- reconstruction of clean monoclinic HfO2(001) in which S was then put in place of O at 2.8 per nm², recoil ejection of Hf from the surface, kick along the outward normal to the Hf atom, which has 4 Hf-O and 2 Hf-S bonds to the surface and lies 1.16 Å below the highest atom, 1.06 nm² cell at 0 K, one trajectory after a recoil of 16.98 eV, the departing fragment being the kicked atoms with any ligands that hung on them, less any that have broken away: r2SCAN molecular dynamics maximum force holding the departing fragment back 5.90 eV/Å, fragment rise at F_max 0.58 angstrom